Calculated properties

Electrons as charge carriers in orthorhombic ordered BaTe0.5Se1.5 [Immm] was studied in r2SCAN + SOC (remark: The undoped crystal's own electrons and holes change the coefficient by 10 μV/K or more up to 10²⁰ per cm³ at 300 K, up to 10²¹ at 600 K and up to 10²¹ at 900 K, and the second set's often at heavier doping and lower temperature too. Those values, of which some even have their sign reversed, hang on the overlap, and on giving electrons and holes the same relaxation time. r2SCAN can close a real gap. HSE06 gives these bands no gap), where its maximum PF/τ at 900 K equals 0.29 ×10¹⁰ W/(m K² s).

In0.0625Ga0.9375P0.3125Sb0.6875/Hg0.1875Zn0.8125Se0.625Te0.375 on InP(110) was studied in HSE06 + SOC, where its calculated band gap Eg of In0.0625Ga0.9375P0.3125Sb0.6875 equals 0.891 eV.

Within r2SCAN+rVV10, orthorhombic CaYAuTe2Se [Cmcm] is found to have an electric field gradient Vzz at Au of -6.36 ×10²¹ V/m², an asymmetry parameter η of the Au EFG tensor of 0.88, a magnitude of the Au quadrupole coupling constant of 84.2 MHz and a highest pure quadrupole resonance frequency of gold of 47.2 MHz.

Within HSE06 + SOC, holes in Sr3SiO [Pnma] is found to have a thermoelectric power (TEP) at 600 K with doping of 1e+21 per cubic centimetre of 51 μV/K.

rhombohedral Ba3CdIrO6 [R-3c] was studied in r2SCAN shifted to the HSE06 gap, where its direct absorption coefficient at 589 nm equals 6.6 per μm.

Within r2SCAN+rVV10, tetragonal Ag4AuTe5 [I4/m] is found to have an electric field gradient Vzz at Au of 5.97 ×10²¹ V/m², an asymmetry parameter η of the Au EFG tensor of 0.00, a magnitude of the Au quadrupole coupling constant of 79.0 MHz and a highest pure quadrupole resonance frequency of gold of 39.5 MHz.

SrMg3(CO3)4 [R32] (at 300 K) was studied in r2SCAN meta-GGA, where its cutoff frequency for 50% of the phonon heat transport equals 93 cm^-1 and its cutoff frequency for 90% of the phonon heat transport equals 212 cm^-1.

Ti2MoMn [P4/mmm] was studied in r2SCAN + SOC, where its Ti orbital moment for magnetization along the c axis equals -0.014 Bohr magnetons, its Mn orbital moment for magnetization along the c axis equals 0.010 Bohr magnetons, its μ_orb of Ti (spins ∥ a) equals -0.013 Bohr magnetons and its μ_orb of Mn (spins ∥ a) equals 0.006 Bohr magnetons.

CaMnTeO6 [P312] was studied in r2SCAN+U, where its square root of the per-axis mean-square displacement (MSD) of Ca at 298 K equals 0.082 Å, its square root of the per-axis mean-square displacement (MSD) of Mn at 298 K equals 0.063 Å, its square root of the per-axis mean-square displacement (MSD) of Te at 298 K equals 0.060 Å and its square root of the per-axis mean-square displacement (MSD) of O at 298 K equals 0.080 Å.

Within r2SCAN with HSE06 band edges, interstitial O in Y4Hf3O12 [P-1] (in the growth that favours it most) is found to have a defect formation enthalpy with the Fermi energy at midgap of -0.48 eV.

Ag5In2F12 [C2/m] was studied in r2SCAN shifted to the HSE06 gap, where its direct absorption coefficient at 589 nm equals 14 per μm.

Positive charge carriers (holes) in triclinic magnesium pyrovanadate [P-1] was studied in HSE06 + SOC (remark: The holes are so heavy that they may hop rather than move in bands, which the calculation assumes), where its thermoelectric power (TEP) at 600 K with doping of 1e+18 per cubic centimetre equals 808 μV/K, its thermoelectric power (TEP) at 600 K with doping of 1e+19 per cubic centimetre equals 610 μV/K, its thermoelectric power (TEP) at 600 K with doping of 1e+20 per cubic centimetre equals 412 μV/K and its thermoelectric power (TEP) at 600 K with doping of 1e+21 per cubic centimetre equals 218 μV/K.

tetragonal Ag2TcF6 [P42/mnm] was studied in r2SCAN + SOC, where its Tc orbital moment for magnetization along the c axis equals -0.051 Bohr magnetons and its μ_orb of Tc (spins ∥ a) equals -0.055 Bohr magnetons.

The 193Ir Mössbauer spectrum of InIrF6 [C2/m] was studied in r2SCAN+rVV10, where its Ir quadrupole splitting equals 1.40 mm/s, its electric field gradient Vzz at Ir equals 8.87 ×10²¹ V/m² and its asymmetry parameter η of the Ir EFG tensor equals 0.38.

The Mössbauer hyperfine parameters of 197Au in tetragonal SrAu2GaSn [I-4m2] was studied in r2SCAN meta-GGA, where its Au quadrupole splitting equals -1.18 mm/s, its electric field gradient Vzz at Au equals -9.95 ×10²¹ V/m² and its asymmetry parameter η of the Au EFG tensor equals 0.85.

Within r2SCAN meta-GGA, monoclinic Fe2Pd2Au [C2/m] is found to have an asymmetry parameter η of the Pd EFG tensor of 0.13.

S on N's site in Ba2NH [R-3m] (in the growth that favours it most) was studied in r2SCAN with HSE06 band edges (remark: further charges may be stable), where its defect formation enthalpy with the Fermi energy at midgap equals -0.05 eV.

Within r2SCAN meta-GGA, La2IrAl3 [P63/mmc] is found to have a magnitude of the Ir quadrupole coupling constant of 99.6 MHz and a highest pure quadrupole resonance frequency of iridium of 49.8 MHz.

monoclinic K3TlNp2Te6 [C2/m] was studied in r2SCAN+rVV10, where its energy above hull (E_hull) equals 36 meV/atom.

Within r2SCAN meta-GGA, Zr2IrAl3 [R-3m] is found to have an electric field gradient Vzz at Zr of 0.45 ×10²¹ V/m², a highest pure quadrupole resonance frequency of zirconium of 0.578 MHz, an electric field gradient Vzz at Ir of 13.8 ×10²¹ V/m² and an asymmetry parameter η of the Ir EFG tensor of 0.00.

Within GW (G0W0 from HSE06), orthorhombic Cu2ZnSnSe2S2 [Fmm2] is found to have a calculated bandgap of 1.14 eV.

Within GW (G0W0 from HSE06), orthorhombic CuHg2InS4 [Pmn21] is found to have a calculated bandgap of 0.91 eV.

Within HSE06 hybrid DFT, SrCaRu2O6 [Pmc21] is found to have a calculated bandgap of 0.74 eV.

Electrons in BaSrMgP2 [Cmc21] was studied in r2SCAN + SOC, where its maximum power factor divided by relaxation time at 600 K with a Seebeck coefficient magnitude of at least 100 μV/K equals 24 ×10¹⁰ W/(m K² s).